Zn on the Al site at the (112)[1-10] symmetric tilt grain boundary in θ-CuAl2, one impurity atom per 0.83 nm² / RPBE (remark: not checked against measurements) / segregation energy from a substitutional site in bulk CuAl2 (negative if bound) (most stable site) -0.27 eV